DFT results

| Crystal | System | Method | Remark | Result |
|---|---|---|---|---|
| amorphous In-Ga oxide (In:Ga = 1:2) | Ga atom (with a share of the trapped electrons; neighbours O at 1.84, 1.89 and 1.94 Å; nearest metal In at 2.74 Å; 1.8 Å from the defect) at an O vacancy (charge 0; the missing O was bonded to 2 In and 1 Ga; nearest metals In at 1.8 Å, Ga at 1.8 Å, In at 2.5 Å, Ga at 3.6 Å and Ga at 3.6 Å) | HSE06 on r2SCAN geometries | such values missed their lab check; a learned potential made the glass | ⁷¹Ga quadrupolar coupling constant C_Q -16.2 MHz; EFG tensor asymmetry 0.77 |
| amorphous Ga2O3 | Ga atom (bonded to 4 O; 2.94 Å from the defect) at an O vacancy holding two H (charge +2; as one H on metal and a hydroxyl; the missing O was bonded to 3 Ga; nearest metals Ga at 1.8 Å, Ga at 1.9 Å, Ga at 2.3 Å, Ga at 3.0 Å and Ga at 3.7 Å) | LAK on r2SCAN geometries | such values missed their lab check; a learned potential made the glass | ⁷¹Ga quadrupolar coupling constant C_Q -12.7 MHz |
| gallium zinc oxide (amorphous, 2 Ga per 1 Zn) | Ga atom (bonded to 4 O; 3.21 Å from the defect) at an O vacancy holding two H (charge 0; as two H on metals; the missing O was bonded to 2 Ga and 1 Zn; nearest metals Ga at 1.7 Å, Ga at 1.9 Å, Zn at 2.0 Å, Zn at 3.0 Å and Ga at 3.1 Å) | r2SCAN | such values missed their lab check; a learned potential made the glass | ⁷¹Ga quadrupolar coupling constant C_Q -12.6 MHz; EFG tensor asymmetry 0.68 |
| gallium zinc oxide (amorphous, 5 Ga per 1 Zn) | Ga atom (with a share of the trapped electrons; neighbours O at 1.89, 1.90 and 1.94 Å; nearest metal Ga at 2.49 Å; 1.51 Å from the defect) at an O vacancy (charge 0; the missing O was bonded to 3 Ga; nearest metals Ga at 1.5 Å, Ga at 1.5 Å, Ga at 2.4 Å, Ga at 2.9 Å and Ga at 3.3 Å) | r2SCAN | such values missed their lab check; a learned potential made the glass | ⁷¹Ga quadrupolar coupling constant C_Q -20.0 MHz; EFG tensor asymmetry 0.25 |
| indium gallium oxide (amorphous, 1 In per 5 Ga) | Ga atom (neighbours O at 1.87, 1.90, 2.00 and 2.12 Å; H at 1.57 Å; nearest metal Ga at 3.00 Å; 1.57 Å from the defect) at interstitial H (charge -1; as H on metal; nearest metals Ga at 1.6 Å, Ga at 2.3 Å, Ga at 2.4 Å, Ga at 2.8 Å and Ga at 3.0 Å) | LAK on r2SCAN geometries | such values missed their lab check; a learned potential made the glass; usually not the lowest form at this charge | ⁷¹Ga quadrupolar coupling constant C_Q -27.6 MHz; EFG tensor asymmetry 0.38 |
| amorphous Ga-Zn oxide (Ga:Zn = 1:1) | Ga atom (bonded to 5 O; 3.38 Å from the defect) at an O vacancy holding one H (charge -1; as H on metal; the missing O was bonded to 2 Ga and 1 Zn; nearest metals Ga at 1.8 Å, Ga at 1.8 Å, Zn at 2.4 Å, Zn at 3.0 Å and Zn at 3.3 Å) | r2SCAN | such values missed their lab check; a learned potential made the glass; metals trap two of the electrons | ⁷¹Ga quadrupolar coupling constant C_Q -20.6 MHz; EFG tensor asymmetry 0.72 |